Calculated properties

[B3LYP-D4/C-PCM with no outer waters] aqueous [Rh(NH3)6]³⁺ ion, singlet state, octahedral geometry: bond distance between Rh and the ammonia nitrogen = 2.088 Å